Computed values

Within r2SCAN meta-GGA, an In atom (neighbours O at 2.14, 2.15, 2.16, 2.18, 2.19 and 2.20 Å; nearest metal Zn at 2.95 Å; 3.23 Å from the defect) at an O vacancy with one H 2.7 Å away (charge 0; as H on metal; the missing O was bonded to 1 In, 1 Ga and 1 Zn; the metals nearest to the vacant site are In at 2.0 Å, Zn at 2.1 Å, Zn at 2.3 Å, Zn at 3.1 Å and In at 3.2 Å) in amorphous-phase InGaZnO4 (remark: a learned potential made the glass; the structure isn't a minimum in HSE06; it may ionize in a larger cell; this form is never the stable one in HSE06) is found to have a s-orbital spin population in the atom's PAW sphere of 0.004 electrons, a spin-up minus spin-down p occupancy of the atom's PAW sphere of 0.000 electrons and a local d spin magnetization in the PAW sphere of 0.000 electrons.

Within HSE06//r2SCAN+rVV10, the reaction OH(surface) + 1/2 Br2(g) → Br(surface) + 1/2 O2(g) + 1/2 H2(g) on hydroxylated m-ZrO2(001) (7.5 bridging OH nm⁻²) after exchange of 5.6 OH nm⁻² for Br (1.07 nm² cell) (remark: not checked against measurements) is found to have an average reaction energy from zero to this coverage of 2.12 eV.

Within rev-vdW-DF2 on r2SCAN+rVV10 geometries, one Xe atom in amorphous GeSe2 (at one cell's bottleneck, centred 2.23 Å from the nearest atom of the undisturbed glass, closest contact Xe to Se 3.33 Å) (remark: not checked against measurements; a learned potential made the glass; what the saddle joins is unconfirmed; counted from a lower form of the glass; the top is approximate, as no saddle converged) is found to have a gas permeation barrier, taken as the maximum insertion energy along the easiest path through the glass with respect to the free gas of 1.51 eV and a diffusion barrier (highest point on the lowest-barrier path through the glass, relative to the lowest-energy site) of 1.68 eV.

Within DFT (PBEsol), diffusion of the N self-interstitial along the (10-13) twin boundary in WC-type TaN (remark: not checked against measurements) is found to have a migration energy along [1-210] of 1.13 eV, a migration energy along [30-3-2] of 4.53 eV, a lowest-direction migration energy relative to bulk of -1.09 eV and a migration barrier in the easiest direction minus the bulk's, plus the segregation energy of -5.51 eV.